Calculated properties

When interstitial F in Co (Fm-3m) (ferromagnetic, most stable site, F taken from HF with release of H2) is calculated with r2SCAN on rescaled RPBE geometries (remark: not checked against measurements; this functional tends to overestimate metals' moments), the heat of solution without zero-point correction is 3.65 eV and the ZPE-corrected solution energy (ZPE from RPBE) is 3.59 eV.
We ran HSE06-D3(BJ)//r2SCAN+rVV10 on the reaction Si-H* + SiH3(NiPr2) → Si-SiH3* + HNiPr2 (ligand exchange on a hydrogen-ended surface) on Si0.5Ge0.5(100)-(2×1), with one H on each dimer atom (1.22 nm² cell) (remark: not checked against measurements; one random arrangement of the alloy) and found that its E_ads of the unreacted molecule (negative = bound) is -0.60 eV and its reaction energy from separated reactants to separated products is -0.19 eV.
When one Cr atom on free-standing monolayer h-BN with a 21.8° tilt boundary of pentagons and heptagons, with B-B bonds (where it lands from above, in a periodic sheet of 96 atoms) is calculated with r2SCAN+rVV10 (remark: the cell has a second, opposite boundary), the energy of the highest occupied state referenced to the atom-side vacuum level is -4.11 eV and the lowest unoccupied level relative to vacuum on the atom side is -2.37 eV.
We ran optB86b-vdW on r2SCAN geometries on W dissolved in niobium monocarbide (Fm-3m) (chemical potentials bounded by the elemental phases or spontaneous vacancy formation, competing compounds not considered) (remark: the same calculation in r2SCAN missed its lab check; this route is in doubt) and found that its equilibrium activation energy Q for diffusion via Nb vacancies in the Nb-rich limit, measured from its lowest-energy site is 8.13 eV and its Q (V_Nb mechanism, equilibrium, C-rich, from the most stable site) is 8.01 eV.
We ran HSE06 on r2SCAN geometries on an In atom (bonded to 5 O; 3.72 Å from the defect) at an O vacancy (charge 0; the missing O was bonded to 1 In and 2 Ga; nearest metals Ga at 1.5 Å, Ga at 1.7 Å, In at 2.4 Å, In at 3.2 Å and Ga at 3.6 Å) in amorphous InGaZnO4 quenched at 3 K/ps (remark: such values missed their lab check, which had only other elements; a learned potential made the glass; the sign means little, as η is near 1) and found that its QCC C_Q for In-115 is 254 MHz.
When imidazole adsorbed on bare β-Mo2N(001) (molecularly adsorbed at 0.69 per nm²) is calculated with r2SCAN+rVV10 (remark: the surface is metastable, as it has a lower form), the E_def(surface) is 0.60 eV, the distortion energy of the adsorbate, E_dist,ads is 1.97 eV, the interaction energy of the strained adsorbate and surface in the distortion/interaction analysis is -4.84 eV and the non-local dispersion part of the adsorption energy is -0.54 eV.
We ran r2SCAN+rVV10 on a Hf atom (in C9H24HfN3; bonded to 3 N, and to 3 O of the surface) of the adsorbed product of the step Hf(NEtMe)4 → Hf(NEtMe)3* + NEtMe* on bare monoclinic-phase ZrO2 (-111) substrate (adsorbate coverage of 0.75 per nm²) (remark: the product may have lower forms) and found that its length of the shortest hafnium–nitrogen bond is 2.04 angstrom, its largest bonded Hf–N distance is 2.23 angstrom, its shortest Hf–O bond length to the surface is 2.02 angstrom, its distance from Hf to the farthest surface O atom bonded to it is 2.44 angstrom and its height above the topmost non-hydrogen atom of the adsorbate-free surface is 1.1 angstrom.
When C4H6NO4⁻(aq) (singlet, protonated at amine N; ligand, in any protonation state: L-aspartate) is calculated with B3LYP-D4/C-PCM with 12 explicit outer waters, the mean number of hydrogen bonds accepted from the solute by outer-shell water molecules is 1.7 and the mean number of hydrogen bonds donated to the solute by outer-shell water molecules is 7.3.
We ran PBEsol on diffusion of the W self-interstitial along the (211) twin boundary in C11b WSi2 (remark: not checked against measurements; the defect's lowest form includes an antisite, and might come apart) and found that its energy change on moving the defect from bulk WSi2 to the boundary (negative if energetically favourable) is -5.89 eV.
When a surface N atom (bonded to 5 Ti, and to C of the adsorbate; 0.1 Å below the adsorbate-free surface's top heavy atom) beside intact adsorbed CO2 on clean TiN(100) surface (adsorbate coverage of 0.86 per nm²) is calculated with r2SCAN+rVV10, the length of the shortest nitrogen–titanium bond is 2.13 angstrom, the largest bonded N–Ti distance is 2.26 angstrom and the d(N–C_ads) is 1.40 angstrom.
We ran PBE0-D3(BJ)/SMD//B3LYP-D4 on wet-chemical oxidation by aqueous HO2⁻ of the Si-H bond in Si(OH)2F-H (multistep oxidation in 1 M etchant with 3 extra explicit solvent waters) (remark: this method missed its lab check) and found that its Gibbs free energy of association of the separated reactants into the reactant complex at 25 °C is -28.5 kJ mol⁻¹, its Gibbs free energy of the first transition state (Si-O bond formation) relative to the separated reactants at 25 °C is 9.2 kJ mol⁻¹, its G(adduct intermediate) − G(separated reactants) at 25 °C is -22.9 kJ mol⁻¹, its G(TS2) − G(separated reactants) at 25 °C (TS2: H–O formation, Si–H and O–O cleavage) is 27.7 kJ mol⁻¹ and its Gibbs free energy of the product complex relative to the separated reactants at 25 °C is -464.5 kJ mol⁻¹.
We ran transition-state theory on RPBE with r2SCAN+rVV10's prefactor on a Cu adatom on bare NiAl(110) (remark: the same calculation in r2SCAN+rVV10 missed its lab check on barriers) and found that its single-path hopping rate in the most favourable direction at 25 °C is 9.4e+06 s⁻¹, its single-path hopping rate in the most favourable direction at 100 °C is 1.2e+08 s⁻¹, its single-path hopping rate in the most favourable direction at 250 °C is 2e+09 s⁻¹ and its single-path hopping rate in the most favourable direction at 400 °C is 9.9e+09 s⁻¹.
We ran ωB97X-D3(BJ) on gaseous Mn(EtCp)⁺ (sextet, cation of: (ethylcyclopentadienyl)manganese) and found that its shortest centre–ligand Mn–C bond distance is 2.247 angstrom and its maximum centre-to-ligand Mn–C distance is 2.276 angstrom.
We ran ωB97M-V without VV10//ωB97X-D3(BJ) on gaseous GeH2(PMe3) (name: dihydrido(trimethylphosphine)germanium) and found that its permanent dipole moment (PDM) is 5.20 D.
When N(CH3)2* dissociation to CH3NCH2* + H* on the Al3Sc(111) surface exposing both Al and Sc is calculated with harmonic transition-state theory on r2SCAN+rVV10//rev-vdW-DF2 (remark: the same calculation in rev-vdW-DF2 missed its lab check on barriers), the base-10 logarithm of the forward reaction rate constant in s⁻¹ at 200 °C is 5.5, the base-10 logarithm of the forward reaction rate constant in s⁻¹ at 300 °C is 6.8, the base-10 logarithm of the forward reaction rate constant in s⁻¹ at 400 °C is 7.7 and the base-10 logarithm of the per-site reverse rate constant in s⁻¹ at 300 °C and unit coverages is 1.1.
We ran ωB97X-D3(BJ) on gaseous Mg(EtCp)⁻ (singlet, anion of: (ethylcyclopentadienyl)magnesium) and found that its Hirshfeld charge of the magnesium atom is -0.32 e and its EtCp ligand charge (Hirshfeld) is -0.68 e.
When a B_Ga center in zinc-blende gallium antimonide (F-43m) (electrically neutral, 1x10^20 defects/cc) is calculated with PBEsol (partly with r2SCAN force constants) + T-matrix and Boltzmann transport (remark: the same calculation in r2SCAN missed its lab check; the host's gap nearly or wholly closes in this functional), the phonon heat conductivity at a temperature of 200 K is 30.3 W m-1 K-1, the phonon heat conductivity at a temperature of 400 K is 15.7 W m-1 K-1 and the phonon heat conductivity at a temperature of 600 K is 10.1 W m-1 K-1.
We ran PBEsol on a single Pd adatom on Pd(100) and found that its nearest-neighbor Pd distance at the lowest-energy site is 2.60 angstrom, its adsorption height at the most stable site, measured from the clean surface's topmost atom is 1.66 angstrom, its Bader charge in the most favourable adsorption site is 0.00 e and its magnitude of the adatom's Hirshfeld magnetic moment (spin only) at the lowest-energy site is 0.00 Bohr magnetons.
When Be-substituted ZnO in the zinc blende structure, with a Be cation site fraction of 16.7% (no applied stress, one SQS realization with cell contents Zn40Be8O48) is calculated with r2SCAN+rVV10, the average volume per cation is 21.40 Å³.
We ran LDA on polar orthorhombic (Pca21) ZrO2 with In on 6.25% of the cation sites and compensating vacancies on 1.56% of the O sites ((111) film with εxx = εyy = 0% in the film plane, one quasirandom Zr30In2O63 supercell, monodomain, index 1 for the long axis, index 3 for the polarization direction relative to fluorite) (remark: not checked against measurements) and found that its piezoelectric constant e33 is -1.53 C m⁻², its piezoelectric constant e31 is -1.02 C m⁻², its piezoelectric constant e32 is -1.48 C m⁻², its piezoelectric constant e15 is -0.09 C m⁻² and its piezoelectric constant e24 is 0.74 C m⁻².
When adsorbed layer of Br atoms on Mo(111) (surface cell area 1.2 nm²) is calculated with rev-vdW-DF2 (remark: the surface itself rearranges), the work function at a coverage of 12.5 per nm² is 5.97 eV and the mean Bader charge per adsorbate at 12.5 per nm² is -0.40 e.
We ran PBEsol on r2SCAN+rVV10 geometries on ruthenium (0001) bearing a complete H adlayer in the fcc positions and found that its WF is 5.0 eV.
We ran LDA on r2SCAN+rVV10 geometries on a shorted metal-ferroelectric-metal structure of Pca2_1 Hf0.5Zr0.5O2(001) with Mo(110) as top and bottom electrodes (8 cation planes thick, ordered alloy, bcc Mo strained to fit the film, abrupt single-domain model, polarization counted from cubic fluorite, with Ti in place of all the outermost cations at its top interface, polarized toward the top interface) (remark: not checked against measurements) and found that its change in electron barrier height at the top interface relative to the stoichiometric interface is 0.55 eV.
When the gas-phase reaction HfCp2Me2 + NH3 → HfCpMe2(NH2) + CpH is calculated with ωB97M-V//PBE0-D3(BJ) (remark: not checked against measurements; the barrier from the reactants' complex may be much higher), the one-step activation enthalpy at 298 K relative to the separated reactants is 143.7 kJ mol⁻¹, the ΔG^‡ at 298 K, 1 bar for one step, referenced to isolated reactants is 185 kJ mol⁻¹, the ΔG^‡ at 500 K, 1 bar for one step, referenced to isolated reactants is 215 kJ mol⁻¹ and the ΔG^‡ at 700 K, 1 bar for one step, referenced to isolated reactants is 245 kJ mol⁻¹.